DFT-HSE06 predicts that Ag2ZnSiTe4 (space group I-42m) (remark: doubtful: it includes the strain energy of another functional's geometry) has a formation energy per atom of -0.26 eV/atom. SevenNet-0 (machine-learned potential) gives La2OsCuSi4 (space group Amm2, #38) a volume per atom of 19.0 A^3/atom. GFN1-xTB (tight binding) gives SiSn (space group P3m1) a C44 of 20.89 GPa, a Poisson's ratio (Hill) of 0.322, an empirical-model Hv of 3.599 GPa, a v_L (polycrystal) of 4.516 km s⁻¹, a transverse elastic wave velocity in the polycrystal of 2.312 km s⁻¹ and a Debye temperature from elastic constants of 256.0 K. r²SCAN+D3(BJ)-ATM predicts that cesium hexaiodotitanate (Cs2TiI6) (space group Fm-3m, #225) (remark: without LO-TO splitting) has a highest-frequency Γ mode without LO–TO splitting of 199 cm⁻¹.